Relaxed structures from a DFT study of Ni at the coincidence interface of Mo(110) with N-terminated wurtzite AlN(000-1)

They can include metastable forms and reference structures, such as a clean host or a free molecule. Learned potentials proposed many of the starting structures, and made any amorphous part.

A periodic cell (Al40Mo71N40Ni), relaxed in r2SCAN with the first 32 atoms held:
152
Lattice="-2.7286 7.7175 0 -10.9142 0 0 -1.0442 -0.6612 23.7837" pbc="T T T"
N -10.884 4.419 20.343
N -5.427 4.419 20.343
N -8.123 -0.19 20.369
N -2.667 -0.19 20.369
N -10.875 1.337 20.422
N -5.418 1.337 20.422
N -8.164 2.907 20.392
N -2.707 2.907 20.392
N -13.583 5.993 20.377
N -8.126 5.993 20.377
Al -9.059 1.349 21.027
Al -3.602 1.349 21.027
Al -11.819 2.879 21.017
Al -6.362 2.879 21.017
Al -9.093 4.477 21.002
Al -3.636 4.477 21.002
Al -11.752 5.965 21.004
Al -6.295 5.965 21.004
Al -11.789 -0.212 21.061
Al -6.333 -0.212 21.061
Mo -10.664 1.088 23.52
Mo -5.207 1.088 23.52
Mo -7.94 1.014 23.633
Mo -2.483 1.014 23.633
Mo -8.805 3.602 23.628
Mo -3.348 3.602 23.628
Mo -9.786 6.134 23.608
Mo -4.329 6.134 23.608
Mo -11.526 3.683 23.651
Mo -6.069 3.683 23.651
Mo -12.526 6.201 23.652
Mo -7.07 6.201 23.652
Mo -10.527 0.435 2.024
Mo -7.812 0.43 2.002
Mo -5.07 0.433 2.021
Mo -2.353 0.43 2.002
Mo -11.42 2.988 2.011
Mo -8.709 2.985 2.019
Mo -5.96 2.987 2.012
Mo -3.25 2.985 2.023
Mo -12.35 5.563 2.037
Mo -9.609 5.577 2.042
Mo -6.894 5.563 2.031
Mo -4.149 5.579 2.037
Mo -4.156 1.701 4.238
Mo -7.797 4.279 4.248
Mo -11.436 6.859 4.248
Mo -8.712 6.857 4.25
Mo -3.254 6.859 4.247
Mo -9.623 1.709 4.258
Mo -6.888 1.71 4.257
Mo -1.43 1.71 4.257
Mo -10.524 4.276 4.263
Mo -5.066 4.277 4.256
Mo -2.34 4.282 4.255
Mo -5.973 6.849 4.264
Mo -10.526 0.42 6.486
Mo -7.801 0.42 6.484
Mo -5.068 0.421 6.485
Mo -2.338 0.42 6.484
Mo -11.469 3.014 6.501
Mo -8.704 2.996 6.49
Mo -5.976 2.99 6.456
Mo -3.253 2.99 6.47
Mo -4.137 5.548 6.51
Mo -12.346 5.561 6.473
Mo -9.626 5.567 6.481
Mo -6.884 5.556 6.475
Mo -9.661 1.714 8.705
Mo -6.927 1.69 8.722
Mo -4.152 1.734 8.685
Mo -1.467 1.689 8.712
Ni -2.317 4.218 8.713
Mo -10.513 4.296 8.703
Mo -7.795 4.272 8.676
Mo -5.044 4.275 8.698
Mo -11.437 6.838 8.723
Mo -8.673 6.841 8.708
Mo -3.22 6.818 8.703
Mo -5.95 6.855 8.727
Mo -4.038 5.438 10.79
Mo -10.595 0.364 10.871
Mo -5.141 0.397 10.879
Mo -2.28 0.447 10.856
Mo -7.748 0.454 10.855
Mo -3.366 2.912 10.917
Mo -11.618 3.031 10.854
Mo -8.839 2.961 10.891
Mo -6.095 2.994 10.899
Mo -9.559 5.482 10.886
Mo -12.205 5.577 10.874
Mo -6.732 5.595 10.877
N -9.03 1.353 12.742
N -3.579 1.356 12.74
N -6.368 -0.165 12.811
N -0.906 -0.146 12.825
N -9.084 4.417 12.86
N -3.621 4.42 12.865
N -11.775 2.91 13.013
N -6.313 2.907 13.021
N -11.828 5.969 12.984
N -6.378 5.962 12.997
Al -8.171 -0.204 13.496
Al -2.709 -0.207 13.491
Al -10.868 1.379 13.481
Al -5.411 1.368 13.485
Al -8.108 2.901 13.52
Al -2.648 2.908 13.526
Al -10.881 4.438 13.511
Al -5.412 4.443 13.511
Al -13.636 5.987 13.462
Al -8.174 5.977 13.476
N -8.142 -0.172 15.379
N -2.686 -0.172 15.376
N -10.849 1.345 15.375
N -5.394 1.34 15.375
N -8.152 2.896 15.398
N -2.694 2.894 15.402
N -10.865 4.447 15.415
N -5.405 4.445 15.416
N -13.622 5.992 15.369
N -8.168 5.99 15.375
Al -6.336 -0.186 15.99
Al -0.877 -0.184 15.984
Al -9.065 1.357 16.01
Al -3.607 1.355 16.01
Al -11.785 2.892 15.982
Al -6.328 2.892 15.98
Al -9.069 4.447 16.001
Al -3.609 4.45 15.999
Al -11.804 5.99 15.969
Al -6.346 5.989 15.968
N -11.798 -0.185 17.874
N -6.341 -0.185 17.877
N -9.077 1.356 17.897
N -3.621 1.356 17.897
N -11.805 2.882 17.882
N -6.348 2.881 17.88
N -9.067 4.447 17.887
N -3.609 4.447 17.886
N -11.802 5.992 17.865
N -6.345 5.992 17.864
Al -8.143 -0.19 18.484
Al -2.686 -0.19 18.483
Al -10.882 1.346 18.506
Al -5.424 1.346 18.507
Al -8.156 2.903 18.494
Al -2.699 2.903 18.494
Al -10.886 4.437 18.461
Al -5.428 4.437 18.46
Al -13.601 5.993 18.484
Al -8.143 5.993 18.485

A slab (Al40Mo72N40Ni, net moment 6.3 μB), relaxed in r2SCAN with the first 32 atoms held:
153
Lattice="-2.7286 7.7175 0 -10.9142 0 0 0 0 34.56" pbc="T T F"
N -8.164 2.907 13.831
N -2.707 2.907 13.831
N -10.884 4.419 13.782
N -5.427 4.419 13.782
N -8.126 5.993 13.817
N -2.669 5.993 13.817
N -10.852 7.528 13.809
N -5.396 7.528 13.809
N -10.875 1.337 13.861
N -5.418 1.337 13.861
Al -9.093 4.477 14.441
Al -3.636 4.477 14.441
Al -11.752 5.965 14.443
Al -6.295 5.965 14.443
Al -9.059 1.349 14.467
Al -3.602 1.349 14.467
Al -11.819 2.879 14.457
Al -6.362 2.879 14.457
Al -9.062 7.506 14.5
Al -3.604 7.506 14.5
Mo -10.664 1.088 16.959
Mo -5.207 1.088 16.959
Mo -9.786 6.134 17.048
Mo -4.329 6.134 17.048
Mo -7.94 1.014 17.072
Mo -2.483 1.014 17.072
Mo -8.805 3.602 17.067
Mo -3.348 3.602 17.067
Mo -11.526 3.683 17.09
Mo -6.069 3.683 17.09
Mo -12.526 6.201 17.091
Mo -7.07 6.201 17.091
Ni -9.996 5.987 5.312
N -9.131 4.553 6.411
N -11.681 6.008 6.414
N -9.135 7.453 6.399
N -6.364 2.902 6.47
N -3.584 7.527 6.499
N -3.644 1.331 6.598
N -9.083 1.41 6.643
N -11.817 2.904 6.57
N -3.589 4.455 6.599
N -6.333 5.978 6.649
Al -5.527 1.334 6.84
Al -8.141 3.019 6.845
Al -2.601 6.044 6.848
Al -10.942 1.365 6.933
Al -5.434 4.371 6.947
Al -5.333 7.519 6.949
Al -2.651 2.885 6.975
Al -10.912 4.396 7.031
Al -8.153 6.006 7.049
Al -10.884 7.563 7.061
N -5.424 1.325 8.833
N -8.169 2.921 8.847
N -2.653 5.963 8.842
N -10.858 1.351 8.906
N -2.715 2.883 8.908
N -10.873 4.446 8.947
N -5.402 4.447 8.892
N -8.137 5.988 8.938
N -10.872 7.548 8.947
N -5.419 7.528 8.892
Al -3.637 1.342 9.427
Al -9.073 1.385 9.445
Al -11.803 2.883 9.412
Al -6.349 2.882 9.354
Al -3.597 4.449 9.424
Al -11.793 5.987 9.45
Al -6.326 5.984 9.445
Al -3.587 7.513 9.377
Al -9.071 4.441 9.451
Al -9.06 7.535 9.455
N -6.352 2.88 11.321
N -3.612 4.448 11.347
N -3.609 7.521 11.324
N -3.629 1.349 11.358
N -9.076 1.366 11.371
N -11.816 2.879 11.355
N -9.069 4.446 11.365
N -11.802 5.991 11.361
N -6.336 5.984 11.355
N -9.066 7.532 11.362
Al -10.884 1.342 11.898
Al -5.427 1.351 11.913
Al -8.152 2.905 11.906
Al -2.705 2.899 11.897
Al -10.889 4.429 11.878
Al -5.426 4.426 11.872
Al -8.141 5.99 11.902
Al -2.691 5.991 11.9
Al -10.873 7.535 11.898
Al -5.407 7.528 11.891
Mo -9.752 2.329 19.231
Mo -7.005 2.326 19.226
Mo -4.295 2.329 19.231
Mo -1.548 2.326 19.226
Mo -7.94 4.907 19.246
Mo -2.482 4.907 19.246
Mo -11.582 7.489 19.214
Mo -8.84 7.492 19.232
Mo -6.125 7.489 19.214
Mo -3.383 7.492 19.232
Mo -10.651 4.918 19.253
Mo -5.194 4.918 19.253
Mo -10.658 1.049 21.461
Mo -5.201 1.05 21.461
Mo -7.93 1.052 21.461
Mo -2.473 1.052 21.461
Mo -11.569 3.624 21.466
Mo -8.837 3.618 21.464
Mo -6.112 3.624 21.466
Mo -3.38 3.618 21.464
Mo -12.481 6.197 21.467
Mo -9.754 6.201 21.463
Mo -7.024 6.197 21.467
Mo -4.296 6.201 21.463
Mo -9.748 2.339 23.698
Mo -7.021 2.336 23.695
Mo -4.291 2.339 23.698
Mo -1.564 2.336 23.695
Mo -10.659 4.907 23.699
Mo -7.932 4.913 23.697
Mo -5.202 4.907 23.699
Mo -2.475 4.913 23.697
Mo -11.569 7.484 23.696
Mo -8.842 7.483 23.696
Mo -6.112 7.484 23.696
Mo -3.385 7.483 23.696
Mo -10.66 1.052 25.938
Mo -7.931 1.051 25.939
Mo -5.203 1.052 25.938
Mo -2.474 1.051 25.939
Mo -11.569 3.626 25.938
Mo -8.84 3.622 25.938
Mo -6.112 3.626 25.938
Mo -3.383 3.622 25.938
Mo -12.479 6.196 25.937
Mo -9.75 6.197 25.939
Mo -7.022 6.196 25.937
Mo -4.293 6.197 25.939
Mo -9.751 2.34 28.063
Mo -7.021 2.338 28.063
Mo -4.294 2.34 28.063
Mo -1.564 2.338 28.063
Mo -10.659 4.909 28.063
Mo -7.931 4.911 28.064
Mo -5.202 4.909 28.063
Mo -2.474 4.911 28.064
Mo -11.57 7.483 28.063
Mo -8.84 7.481 28.063
Mo -6.113 7.483 28.063
Mo -3.383 7.481 28.063

A slab (Al40Mo72N40Ni, net moment 6.3 μB), relaxed in r2SCAN with the first 32 atoms held:
153
Lattice="-2.7286 7.7175 0 -10.9142 0 0 0 0 34.56" pbc="T T F"
N -8.164 2.907 13.831
N -2.707 2.907 13.831
N -10.884 4.419 13.782
N -5.427 4.419 13.782
N -8.126 5.993 13.817
N -2.669 5.993 13.817
N -10.852 7.528 13.809
N -5.396 7.528 13.809
N -10.875 1.337 13.861
N -5.418 1.337 13.861
Al -9.093 4.477 14.441
Al -3.636 4.477 14.441
Al -11.752 5.965 14.443
Al -6.295 5.965 14.443
Al -9.059 1.349 14.467
Al -3.602 1.349 14.467
Al -11.819 2.879 14.457
Al -6.362 2.879 14.457
Al -9.062 7.506 14.5
Al -3.604 7.506 14.5
Mo -10.664 1.088 16.959
Mo -5.207 1.088 16.959
Mo -9.786 6.134 17.048
Mo -4.329 6.134 17.048
Mo -7.94 1.014 17.072
Mo -2.483 1.014 17.072
Mo -8.805 3.602 17.067
Mo -3.348 3.602 17.067
Mo -11.526 3.683 17.09
Mo -6.069 3.683 17.09
Mo -12.526 6.201 17.091
Mo -7.07 6.201 17.091
Ni -7.266 1.358 5.312
N -8.954 1.349 6.406
N -6.403 2.794 6.404
N -9.136 7.611 6.409
N -3.644 4.395 6.507
N -9.083 4.464 6.537
N -3.588 7.514 6.484
N -3.607 1.327 6.647
N -11.773 2.864 6.606
N -6.364 5.965 6.581
N -11.825 5.96 6.668
Al -10.787 1.276 6.841
Al -5.432 4.335 6.849
Al -2.779 5.947 6.901
Al -8.238 6.023 6.868
Al -5.334 7.502 6.94
Al -2.703 2.929 6.964
Al -8.187 2.968 7.013
Al -10.818 4.424 6.983
Al -5.427 1.343 7.052
Al -10.888 7.521 7.068
N -10.838 1.364 8.838
N -5.45 4.422 8.844
N -5.408 1.357 8.941
N -8.143 2.899 8.932
N -2.675 2.87 8.902
N -10.892 4.436 8.921
N -8.146 6.024 8.854
N -2.68 5.972 8.883
N -5.418 7.52 8.883
N -10.874 7.522 8.955
Al -11.785 2.873 9.432
Al -3.626 4.433 9.369
Al -9.061 4.465 9.392
Al -6.349 5.975 9.402
Al -3.589 7.533 9.367
Al -3.6 1.34 9.456
Al -9.067 1.366 9.454
Al -6.349 2.899 9.451
Al -11.815 5.973 9.456
Al -9.06 7.53 9.463
N -3.623 4.439 11.322
N -9.072 4.457 11.337
N -6.341 5.983 11.332
N -3.609 7.531 11.318
N -3.616 1.349 11.373
N -9.082 1.356 11.375
N -11.805 2.876 11.359
N -6.35 2.885 11.371
N -11.805 5.982 11.364
N -9.067 7.53 11.367
Al -10.884 1.338 11.915
Al -5.42 1.346 11.919
Al -8.164 2.91 11.899
Al -2.702 2.905 11.897
Al -10.881 4.431 11.878
Al -5.425 4.435 11.879
Al -8.141 5.988 11.899
Al -2.699 5.985 11.883
Al -10.874 7.527 11.901
Al -5.406 7.522 11.888
Mo -9.752 2.329 19.231
Mo -7.005 2.326 19.226
Mo -4.294 2.329 19.231
Mo -1.548 2.326 19.226
Mo -7.94 4.907 19.246
Mo -2.482 4.907 19.246
Mo -11.582 7.489 19.214
Mo -8.84 7.492 19.232
Mo -6.125 7.488 19.214
Mo -3.383 7.492 19.231
Mo -10.651 4.918 19.254
Mo -5.194 4.918 19.253
Mo -10.658 1.049 21.461
Mo -5.201 1.05 21.461
Mo -7.931 1.052 21.461
Mo -2.473 1.052 21.461
Mo -11.569 3.624 21.466
Mo -8.837 3.618 21.464
Mo -6.112 3.624 21.466
Mo -3.38 3.618 21.464
Mo -12.481 6.197 21.467
Mo -9.754 6.201 21.463
Mo -7.024 6.197 21.467
Mo -4.296 6.201 21.463
Mo -9.748 2.339 23.698
Mo -7.021 2.336 23.695
Mo -4.291 2.339 23.698
Mo -1.564 2.336 23.695
Mo -10.659 4.907 23.699
Mo -7.932 4.913 23.697
Mo -5.202 4.907 23.699
Mo -2.475 4.913 23.697
Mo -11.569 7.484 23.696
Mo -8.842 7.483 23.696
Mo -6.112 7.484 23.696
Mo -3.385 7.484 23.696
Mo -10.66 1.052 25.938
Mo -7.931 1.051 25.939
Mo -5.203 1.052 25.938
Mo -2.474 1.051 25.939
Mo -11.569 3.625 25.938
Mo -8.84 3.622 25.938
Mo -6.112 3.625 25.938
Mo -3.383 3.622 25.938
Mo -12.48 6.196 25.937
Mo -9.75 6.197 25.938
Mo -7.022 6.196 25.937
Mo -4.293 6.197 25.939
Mo -9.751 2.34 28.063
Mo -7.021 2.338 28.063
Mo -4.293 2.34 28.063
Mo -1.564 2.338 28.063
Mo -10.659 4.909 28.063
Mo -7.931 4.911 28.064
Mo -5.202 4.909 28.063
Mo -2.474 4.911 28.064
Mo -11.57 7.483 28.063
Mo -8.84 7.481 28.063
Mo -6.113 7.483 28.063
Mo -3.383 7.481 28.063

A slab (Al40Mo71N40Ni, net moment 6.3 μB), relaxed in r2SCAN with the first 32 atoms held:
152
Lattice="-2.7286 7.7175 0 -10.9142 0 0 0 0 34.56" pbc="T T F"
N -8.164 2.907 13.831
N -2.707 2.907 13.831
N -10.884 4.419 13.782
N -5.427 4.419 13.782
N -8.126 5.993 13.817
N -2.669 5.993 13.817
N -10.852 7.528 13.809
N -5.396 7.528 13.809
N -10.875 1.337 13.861
N -5.418 1.337 13.861
Al -9.093 4.477 14.441
Al -3.636 4.477 14.441
Al -11.752 5.965 14.443
Al -6.295 5.965 14.443
Al -9.059 1.349 14.467
Al -3.602 1.349 14.467
Al -11.819 2.879 14.457
Al -6.362 2.879 14.457
Al -9.062 7.506 14.5
Al -3.604 7.506 14.5
Mo -10.664 1.088 16.959
Mo -5.207 1.088 16.959
Mo -9.786 6.134 17.048
Mo -4.329 6.134 17.048
Mo -7.94 1.014 17.072
Mo -2.483 1.014 17.072
Mo -8.805 3.602 17.067
Mo -3.348 3.602 17.067
Mo -11.526 3.683 17.09
Mo -6.069 3.683 17.09
Mo -12.526 6.201 17.091
Mo -7.07 6.201 17.091
N -11.808 2.896 6.503
N -6.351 2.896 6.503
N -9.079 7.529 6.499
N -3.622 7.529 6.5
N -9.082 1.353 6.619
N -3.625 1.353 6.619
N -9.078 4.442 6.627
N -3.62 4.442 6.627
N -11.804 5.981 6.627
N -6.347 5.981 6.627
Al -10.946 1.353 6.898
Al -5.489 1.353 6.898
Al -8.088 2.897 6.955
Al -2.631 2.897 6.956
Al -10.915 4.377 6.963
Al -5.458 4.376 6.963
Al -8.186 6.047 6.955
Al -2.728 6.047 6.956
Al -10.816 7.528 6.953
Al -5.359 7.528 6.954
N -10.86 1.353 8.888
N -5.403 1.353 8.887
N -8.158 2.894 8.901
N -2.701 2.894 8.901
N -10.864 4.452 8.907
N -5.407 4.452 8.907
N -8.134 5.968 8.896
N -2.677 5.968 8.897
N -10.886 7.531 8.899
N -5.429 7.532 8.899
Al -9.081 1.353 9.441
Al -3.624 1.354 9.442
Al -11.793 2.887 9.399
Al -6.336 2.887 9.399
Al -9.064 4.439 9.443
Al -3.607 4.439 9.443
Al -11.794 5.988 9.441
Al -6.337 5.987 9.441
Al -9.06 7.532 9.393
Al -3.603 7.532 9.393
N -11.809 2.884 11.345
N -6.352 2.884 11.345
N -9.069 7.527 11.332
N -3.612 7.527 11.333
N -9.077 1.354 11.368
N -3.62 1.354 11.369
N -9.072 4.445 11.358
N -3.615 4.445 11.358
N -11.799 5.987 11.354
N -6.342 5.987 11.354
Al -10.883 1.344 11.902
Al -5.426 1.344 11.902
Al -8.156 2.901 11.903
Al -2.699 2.901 11.903
Al -10.887 4.431 11.88
Al -5.429 4.431 11.88
Al -8.147 5.993 11.896
Al -2.69 5.993 11.896
Al -10.867 7.529 11.895
Al -5.41 7.529 11.895
Mo -9.751 2.328 19.231
Mo -7.004 2.327 19.228
Mo -4.293 2.33 19.23
Mo -1.548 2.327 19.228
Mo -7.941 4.907 19.248
Mo -2.483 4.907 19.248
Mo -11.582 7.488 19.216
Mo -8.84 7.492 19.232
Mo -6.126 7.49 19.216
Mo -3.383 7.493 19.235
Mo -10.653 4.918 19.252
Mo -5.195 4.92 19.252
Mo -10.659 1.048 21.461
Mo -5.203 1.048 21.467
Mo -7.93 1.052 21.46
Mo -2.475 1.054 21.463
Mo -11.568 3.623 21.465
Mo -8.842 3.619 21.464
Mo -6.108 3.623 21.467
Mo -3.382 3.619 21.462
Mo -12.48 6.196 21.469
Mo -9.753 6.203 21.468
Mo -7.024 6.197 21.467
Mo -4.296 6.202 21.463
Mo -9.742 2.335 23.706
Mo -7.024 2.336 23.688
Mo -4.287 2.343 23.697
Mo -1.561 2.338 23.693
Mo -10.664 4.903 23.698
Mo -7.93 4.913 23.691
Mo -5.209 4.911 23.708
Mo -2.478 4.912 23.696
Mo -11.572 7.484 23.696
Mo -8.842 7.484 23.699
Mo -6.109 7.484 23.696
Mo -3.385 7.484 23.692
Mo -2.467 1.043 25.949
Mo -10.656 1.054 25.938
Mo -5.191 1.082 25.901
Mo -11.574 3.624 25.948
Mo -8.827 3.619 25.934
Mo -6.126 3.629 25.933
Mo -3.379 3.624 25.947
Mo -12.487 6.204 25.946
Mo -9.764 6.167 25.903
Mo -4.297 6.195 25.938
Mo -7.902 1.032 25.959
Mo -7.053 6.217 25.957
Ni -8.841 7.482 27.858
Mo -4.333 2.311 28.019
Mo -10.621 4.938 28.019
Mo -9.721 2.327 28.061
Mo -1.553 2.335 28.058
Mo -7.067 2.364 28.077
Mo -7.887 4.884 28.076
Mo -5.231 4.922 28.06
Mo -2.486 4.914 28.059
Mo -11.602 7.493 28.058
Mo -6.082 7.475 28.057
Mo -3.383 7.481 28.081

A slab (Al40Mo71N40Ni, net moment 6.3 μB), relaxed in r2SCAN with the first 32 atoms held:
152
Lattice="-2.7286 7.7175 0 -10.9142 0 0 0 0 34.56" pbc="T T F"
N -8.164 2.907 13.831
N -2.707 2.907 13.831
N -10.884 4.419 13.782
N -5.427 4.419 13.782
N -8.126 5.993 13.817
N -2.669 5.993 13.817
N -10.852 7.528 13.809
N -5.396 7.528 13.809
N -10.875 1.337 13.861
N -5.418 1.337 13.861
Al -9.093 4.477 14.441
Al -3.636 4.477 14.441
Al -11.752 5.965 14.443
Al -6.295 5.965 14.443
Al -9.059 1.349 14.467
Al -3.602 1.349 14.467
Al -11.819 2.879 14.457
Al -6.362 2.879 14.457
Al -9.062 7.506 14.5
Al -3.604 7.506 14.5
Mo -10.664 1.088 16.959
Mo -5.207 1.088 16.959
Mo -9.786 6.134 17.048
Mo -4.329 6.134 17.048
Mo -7.94 1.014 17.072
Mo -2.483 1.014 17.072
Mo -8.805 3.602 17.067
Mo -3.348 3.602 17.067
Mo -11.526 3.683 17.09
Mo -6.069 3.683 17.09
Mo -12.526 6.201 17.091
Mo -7.07 6.201 17.091
Ni -7.241 7.538 5.316
N -3.675 1.258 6.405
N -6.409 6.072 6.413
N -8.955 7.531 6.4
N -11.829 2.862 6.504
N -6.359 2.926 6.537
N -9.053 1.332 6.598
N -3.638 4.423 6.586
N -11.776 5.978 6.582
N -3.615 7.506 6.565
N -9.098 4.429 6.666
Al -2.705 2.795 6.845
Al -10.925 1.338 6.917
Al -5.513 4.488 6.868
Al -10.756 7.509 6.875
Al -5.448 1.435 7.008
Al -8.096 2.892 6.978
Al -10.94 4.36 6.959
Al -2.696 6.01 6.958
Al -5.373 7.524 7.019
Al -8.153 5.984 7.061
N -2.72 2.877 8.841
N -10.848 7.53 8.841
N -10.851 1.346 8.889
N -5.418 1.358 8.925
N -8.162 2.897 8.915
N -10.873 4.438 8.902
N -5.416 4.478 8.861
N -8.149 5.978 8.948
N -2.667 5.961 8.893
N -5.416 7.534 8.935
Al -9.067 1.344 9.43
Al -3.62 1.354 9.444
Al -11.818 2.877 9.376
Al -6.334 2.918 9.396
Al -3.614 4.427 9.407
Al -11.782 5.989 9.416
Al -3.595 7.522 9.403
Al -9.079 4.433 9.46
Al -6.329 5.994 9.453
Al -9.059 7.54 9.45
N -11.816 2.881 11.333
N -6.351 2.895 11.345
N -3.615 4.441 11.339
N -11.793 5.991 11.338
N -3.604 7.525 11.339
N -9.072 1.347 11.359
N -3.621 1.357 11.371
N -9.078 4.441 11.368
N -6.342 5.987 11.363
N -9.073 7.531 11.359
Al -10.882 1.344 11.896
Al -5.426 1.355 11.905
Al -8.155 2.899 11.901
Al -2.702 2.902 11.902
Al -10.893 4.428 11.876
Al -5.425 4.434 11.882
Al -8.146 5.989 11.902
Al -2.686 5.987 11.887
Al -10.871 7.527 11.907
Al -5.406 7.531 11.892
Mo -9.751 2.327 19.229
Mo -7.004 2.328 19.229
Mo -4.293 2.329 19.23
Mo -1.546 2.327 19.227
Mo -7.941 4.907 19.249
Mo -2.484 4.907 19.247
Mo -11.581 7.488 19.215
Mo -8.84 7.492 19.232
Mo -6.127 7.49 19.214
Mo -3.384 7.492 19.237
Mo -10.653 4.918 19.252
Mo -5.196 4.92 19.251
Mo -10.656 1.047 21.459
Mo -5.203 1.048 21.468
Mo -7.929 1.05 21.46
Mo -2.48 1.057 21.466
Mo -11.567 3.621 21.459
Mo -8.843 3.622 21.468
Mo -6.107 3.62 21.471
Mo -3.383 3.622 21.456
Mo -12.476 6.193 21.471
Mo -9.753 6.203 21.469
Mo -7.026 6.2 21.466
Mo -4.3 6.204 21.46
Mo -9.747 2.341 23.697
Mo -7.025 2.335 23.691
Mo -4.297 2.327 23.713
Mo -1.564 2.34 23.68
Mo -10.655 4.92 23.714
Mo -7.929 4.914 23.693
Mo -5.205 4.906 23.699
Mo -2.475 4.91 23.682
Mo -11.568 7.487 23.697
Mo -8.843 7.483 23.71
Mo -6.114 7.481 23.698
Mo -3.385 7.484 23.682
Mo -7.909 1.035 25.946
Mo -2.46 1.043 25.94
Mo -10.662 1.056 25.917
Mo -11.566 3.634 25.941
Mo -8.829 3.62 25.917
Mo -6.124 3.629 25.916
Mo -3.388 3.615 25.94
Mo -12.495 6.204 25.938
Mo -7.046 6.214 25.943
Mo -4.291 6.193 25.917
Mo -5.215 1.054 25.951
Mo -9.739 6.196 25.953
Mo -4.278 2.387 28.007
Mo -10.677 4.862 28.007
Mo -11.631 7.454 28.014
Mo -6.055 7.515 28.012
Mo -9.744 2.296 28.056
Mo -1.527 2.336 28.051
Mo -7.087 2.434 28.055
Mo -7.868 4.813 28.054
Mo -2.513 4.913 28.053
Mo -5.209 4.952 28.055
Mo -3.383 7.481 28.068

A slab (Al40Mo72N40Ni, net moment 4.4 μB), relaxed in r2SCAN with the first 32 atoms held:
153
Lattice="-2.7286 7.7175 0 -10.9142 0 0 0 0 34.56" pbc="T T F"
N -8.164 2.907 13.831
N -2.707 2.907 13.831
N -10.884 4.419 13.782
N -5.427 4.419 13.782
N -8.126 5.993 13.817
N -2.669 5.993 13.817
N -10.852 7.528 13.809
N -5.396 7.528 13.809
N -10.875 1.337 13.861
N -5.418 1.337 13.861
Al -9.093 4.477 14.441
Al -3.636 4.477 14.441
Al -11.752 5.965 14.443
Al -6.295 5.965 14.443
Al -9.059 1.349 14.467
Al -3.602 1.349 14.467
Al -11.819 2.879 14.457
Al -6.362 2.879 14.457
Al -9.062 7.506 14.5
Al -3.604 7.506 14.5
Mo -10.664 1.088 16.959
Mo -5.207 1.088 16.959
Mo -9.786 6.134 17.048
Mo -4.329 6.134 17.048
Mo -7.94 1.014 17.072
Mo -2.483 1.014 17.072
Mo -8.805 3.602 17.067
Mo -3.348 3.602 17.067
Mo -11.526 3.683 17.09
Mo -6.069 3.683 17.09
Mo -12.526 6.201 17.091
Mo -7.07 6.201 17.091
Ni -5.462 7.546 5.157
N -3.546 1.233 6.41
N -6.269 6.1 6.409
N -3.766 7.517 6.405
N -11.807 2.896 6.457
N -6.329 2.908 6.519
N -9.063 7.545 6.493
N -9.104 1.342 6.594
N -3.624 4.409 6.594
N -9.053 4.464 6.601
N -11.829 5.995 6.596
Al -5.389 1.355 6.847
Al -10.981 1.346 6.866
Al -2.654 2.81 6.872
Al -8.09 2.889 6.945
Al -10.917 4.382 6.932
Al -5.484 4.472 6.897
Al -2.765 6.04 6.922
Al -8.089 6.069 6.879
Al -10.809 7.526 6.942
Al -5.43 7.526 7.31
N -10.877 1.327 8.855
N -5.386 1.355 8.865
N -8.162 2.891 8.882
N -2.709 2.89 8.861
N -10.869 4.45 8.878
N -5.415 4.466 8.874
N -8.119 5.972 8.86
N -2.695 5.991 8.862
N -10.881 7.531 8.883
N -5.412 7.534 9.111
Al -9.084 1.352 9.422
Al -11.804 2.885 9.366
Al -6.328 2.887 9.363
Al -9.064 4.45 9.414
Al -3.613 4.438 9.409
Al -11.797 5.986 9.414
Al -9.048 7.533 9.368
Al -3.637 1.392 9.493
Al -6.354 5.955 9.494
Al -3.572 7.53 9.491
N -11.809 2.881 11.328
N -6.353 2.885 11.328
N -9.074 4.446 11.34
N -3.613 4.45 11.339
N -11.801 5.985 11.335
N -9.068 7.526 11.32
N -9.078 1.356 11.354
N -3.628 1.371 11.399
N -6.352 5.972 11.386
N -3.591 7.528 11.383
Al -5.437 1.346 11.905
Al -10.874 1.356 11.918
Al -8.155 2.904 11.891
Al -2.696 2.911 11.907
Al -10.886 4.429 11.869
Al -5.426 4.421 11.884
Al -8.158 5.99 11.903
Al -2.681 5.983 11.909
Al -10.867 7.529 11.884
Al -5.414 7.53 11.891
Mo -9.752 2.329 19.231
Mo -7.005 2.326 19.226
Mo -4.294 2.329 19.231
Mo -1.548 2.326 19.226
Mo -7.939 4.907 19.246
Mo -2.482 4.907 19.246
Mo -11.582 7.488 19.214
Mo -8.84 7.492 19.232
Mo -6.125 7.488 19.214
Mo -3.383 7.492 19.232
Mo -10.651 4.918 19.254
Mo -5.194 4.918 19.254
Mo -10.658 1.049 21.461
Mo -5.201 1.049 21.461
Mo -7.931 1.052 21.461
Mo -2.473 1.052 21.461
Mo -11.569 3.624 21.467
Mo -8.837 3.618 21.464
Mo -6.112 3.624 21.466
Mo -3.38 3.618 21.464
Mo -12.481 6.197 21.467
Mo -9.754 6.201 21.463
Mo -7.024 6.197 21.467
Mo -4.297 6.201 21.463
Mo -9.748 2.339 23.698
Mo -7.021 2.336 23.695
Mo -4.291 2.339 23.698
Mo -1.564 2.336 23.695
Mo -10.659 4.907 23.699
Mo -7.932 4.913 23.697
Mo -5.202 4.907 23.699
Mo -2.475 4.913 23.697
Mo -11.569 7.484 23.696
Mo -8.842 7.483 23.696
Mo -6.112 7.484 23.696
Mo -3.385 7.483 23.696
Mo -10.66 1.052 25.938
Mo -7.931 1.051 25.939
Mo -5.203 1.052 25.938
Mo -2.474 1.051 25.939
Mo -11.57 3.625 25.938
Mo -8.84 3.622 25.938
Mo -6.112 3.625 25.938
Mo -3.383 3.622 25.938
Mo -12.479 6.196 25.937
Mo -9.75 6.197 25.939
Mo -7.022 6.196 25.937
Mo -4.293 6.197 25.939
Mo -9.751 2.34 28.063
Mo -7.021 2.338 28.063
Mo -4.294 2.34 28.063
Mo -1.564 2.338 28.063
Mo -10.659 4.909 28.063
Mo -7.931 4.911 28.064
Mo -5.202 4.909 28.063
Mo -2.474 4.911 28.064
Mo -11.57 7.483 28.063
Mo -8.84 7.481 28.063
Mo -6.113 7.483 28.063
Mo -3.383 7.481 28.063
